Simulation summary

r²SCAN run on Co1 Sc1 Si2 [P63/mmc] finished: ΔE_f = -0.73 eV atom⁻¹
r²SCAN run on Pt2 Zr1 [Pnma] finished: ΔE_f = -1.09 eV atom⁻¹
r2SCAN+rVV10 run on SrLaSbO [P4/nmm] finished: ΔE_f = -2.36 eV atom⁻¹
r²SCAN run on La2Hg5Sn3 [Cmmm] finished: ΔE_f = -0.44 eV atom⁻¹